Simulation summary

aqueous cleavage of the Si-Sb bond of SiH2(OH)-SbH2 (a cluster model of antimony-doped silicon) by OH⁻ with N(CH3)4⁺, 3 additional explicit water molecules, 1 M preassociated etchant, direct pathway without adduct formation | PBE0-D3(BJ)/SMD//B3LYP-D4 (remark: this method missed its lab check; the change with temperature is unreliable) | common logarithm of the transition-state theory (TST) rate per bond per second with 1 molar pre-associated etchant at 80 °C: 4.3
HF2⁻-mediated Hf–O bond cleavage in Hf(OH)3–OAl(OH)2(H2O) in water, a cluster model of doped or mixed HfO2, pathway with the entering group first bound to the metal, at 1 M etchant with 3 more explicit waters | ωB97M-V/C-PCM//B3LYP-D4 (remark: this method missed its lab check; the change with temperature is unreliable; the metal has fewer neighbors than in many solids, so may react far more easily than its film; the metal may hold too few waters; ωB97M-V's barriers on metals are below measured ones; forms with a further bridge, which can be much lower, were left out) | log10 of the Eyring rate constant per bond (s⁻¹) at 80 °C and 1 M etchant: 6.8
aqueous-phase Ge–O bond scission by HF + H3O⁺ in the GeO2 model cluster Ge(OGeH3)2(OH)-OGeH3, reactants plus 3 explicit H2O, preformed etchant complex conc. 1 M, associative mechanism | LC-ωPBE-D3(BJ)/SMD//B3LYP-D4 (remark: this method missed its lab check; the change with temperature is unreliable) | common logarithm of the transition-state theory (TST) rate per bond per second with 1 molar pre-associated etchant at 80 °C: 5.6
aqueous cleavage of the Si-O bond of Si(OSiH3)2(CH3)-OSiH3 (a cluster model of a low-k organosilicate) by water (helped by F⁻), explicit solvation by 3 further H2O, 1 mol dm⁻³ etchant, by an associative mechanism | PBE0-D3(BJ)/SMD//B3LYP-D4 (remark: this method missed its lab check; the change with temperature is unreliable) | log10 of the Eyring rate constant per bond (s⁻¹) at 80 °C and 1 M etchant: -2.5
the aqueous cleavage of the W-N bond of WO2(OH)-NHWO2OH (a cluster model of the oxidised surface of a nitride of W) by HF2⁻, 3 further explicit waters, etchant at 1 mol/L, a path on which the metal first binds the new group | PBE0-D3(BJ)/SMD//B3LYP-D4 (remark: this method missed its lab check; the change with temperature is unreliable; the metal has fewer neighbors than in many solids, so may react far more easily than its film; the metal may hold too few waters; ωB97M-V's barriers on metals are below measured ones; forms with a further bridge, which can be much lower, were left out) | log10 of the Eyring rate constant per bond (s⁻¹) at 80 °C and 1 M etchant: 9.5
aqueous cleavage of the Ge-Si bond of Ge(OH)-Si at a corner of a ten-atom cage cut from silicon and capped with H, as on a (111) face, with Si elsewhere (a cluster model of SiGe) by OH⁻, explicit solvation by 3 further H2O, 1 mol dm⁻³ etchant, by an associative mechanism | PBE0-D3(BJ)/SMD//B3LYP-D4 (remark: this method missed its lab check; the change with temperature is unreliable; ωB97M-V's barriers for Ge and SiGe are far above those from measured etch rates) | log10 of the Eyring rate constant per bond (s⁻¹) at 80 °C and 1 M etchant: -2.9
the aqueous cleavage of the Si-Si bond of SiH(OSiH3)2-SiH3 (a cluster model of silicon's native oxide) by OH⁻, 3 further explicit waters, etchant at 1 mol/L, associative path | ωB97M-V/C-PCM//B3LYP-D4 (remark: this method missed its lab check; the change with temperature is unreliable) | log10 of the Eyring rate constant per bond (s⁻¹) at 80 °C and 1 M etchant: 6.2
aqueous oxidation of the Si-Sb bond of SiH2(OH)-SbH2 (a cluster model of antimony-doped silicon) by peracetic acid, microsolvated by 3 additional H2O, c(etchant) = 1 mol/L, oxidation in multiple steps | r2SCAN-D4/SMD//B3LYP-D4 (remark: this method missed its lab check; the change with temperature is unreliable) | log10 of the Eyring rate constant per bond (s⁻¹) at 80 °C and 1 M etchant: 2.3
aqueous Si-Si bond oxidation reaction SiH2(SiH3)-SiH3 + H2SO5 (cluster model of silicon), 3 more explicit waters, c(etchant) = 1 mol/L, etchant preassembled, oxidation in one step | LC-ωPBE-D3(BJ)/SMD//B3LYP-D4 (remark: this method missed its lab check; the change with temperature is unreliable) | common logarithm of the transition-state theory (TST) rate per bond per second with 1 molar pre-associated etchant at 80 °C: -10.5 | common logarithm of the transition-state theory (TST) rate per bond per second with 1 molar pre-associated etchant at 130 °C: -8.8
H3PO4-assisted hydrolysis of the Ge–Si bond in the SiGe cluster model GeH(SiH3)(OH)-SiH3 in aqueous solution, direct reaction in 1 M etchant without forming an adduct, 3 extra explicit solvent waters | PBE0-D3(BJ)/SMD//B3LYP-D4 (remark: this method missed its lab check; the change with temperature is unreliable; ωB97M-V's barriers for Ge and SiGe are far above those from measured etch rates) | log10 of the Eyring rate constant per bond (s⁻¹) at 80 °C and 1 M etchant: -12.7 | log10 of the Eyring rate constant per bond (s⁻¹) at 160 °C and 1 M etchant: -9.8
aqueous cleavage of the Ti-N bond of Ti(NH2)3-NHTi(NH2)3 (a cluster model of a nitrogen-rich nitride of Ti) by water, hydrolysis pathway, in pure water, 3 extra water molecules treated explicitly | ωB97M-V/C-PCM//B3LYP-D4 (remark: this method missed its lab check; the change with temperature is unreliable; the metal has fewer neighbors than in many solids, so may react far more easily than its film; the metal may hold too few waters; ωB97M-V's barriers on metals are below measured ones; forms with a further bridge, which can be much lower, were left out) | log10 of the per-bond transition state theory rate in s⁻¹ at 80 °C in pure H2O: 8.0 | log10 of the per-bond transition state theory rate in s⁻¹ at 160 °C in pure H2O: 8.9
F⁻-induced Hf–O bond scission in the HfO2 model cluster Hf(OH)F2-OHf(OH)3 in water, pathway with the entering group first bound to the metal, at 1 M etchant with 3 more explicit waters | r2SCAN-D4/SMD//B3LYP-D4 (remark: this method missed its lab check; the change with temperature is unreliable; the metal has fewer neighbors than in many solids, so may react far more easily than its film; the metal may hold too few waters; ωB97M-V's barriers on metals are below measured ones; forms with a further bridge, which can be much lower, were left out) | log10 of the Eyring rate constant per bond (s⁻¹) at 80 °C and 1 M etchant: 2.7